{"formula": "SnIn2Se", "sg": "I-42d", "xc": "PET-OMAD-S (machine-learned potential)", "elastic stiffness constant C44 [GPa]": 17.73, "ν_VRH": 0.349, "longitudinal acoustic velocity (polycrystalline average) [km/s]": 3.223, "polycrystalline transverse sound velocity [km/s]": 1.554, "Debye temperature (elastic) [K]": 163.1}
{"formula": "Al4AgSi", "sg": "I41/amd", "xc": "SevenNet-0 (machine-learned potential)", "elastic stiffness constant C44 [GPa]": 10.17, "ν_VRH": 0.457}
{"formula": "CoNiSn4", "sg": "R-3m", "xc": "PET-OMat-S (machine-learned potential)", "elastic stiffness constant C44 [GPa]": 38.85, "ν_VRH": 0.331, "longitudinal acoustic velocity (polycrystalline average) [km/s]": 3.942, "polycrystalline transverse sound velocity [km/s]": 1.981, "Debye temperature (elastic) [K]": 243.1}
{"formula": "SnPtLuLi", "sg": "F-43m", "xc": "DFT-PBEsol", "elastic stiffness constant C44 [GPa]": 85.28, "ν_VRH": 0.269, "longitudinal acoustic velocity (polycrystalline average) [km/s]": 4.055, "polycrystalline transverse sound velocity [km/s]": 2.279, "Debye temperature (elastic) [K]": 289.5}